We ran r2SCAN meta-GGA on Zn₅CuRh₄ in P4/mmm, No. 123 and found that its nearest neighbours (Cu–Zn) is 2.55 Å and its nearest neighbours (Rh–Zn) is 2.55 Å.
When Cu₄BaTe₃ in Cmcm, No. 63 is calculated with HSE06 hybrid DFT, the calculated band gap is 0.51 eV.
We ran r2SCAN meta-GGA on Pd8Bi2Te in C2/m and found that its mean Bader charge (Pd) is -0.19 e, its mean Bader charge (Bi) is 0.58 e and its mean Bader charge (Te) is 0.37 e.
When PtRh₅V₂ in Amm2, No. 38 is calculated with r2SCAN meta-GGA, the states at the Fermi level is 0.58 per eV per atom.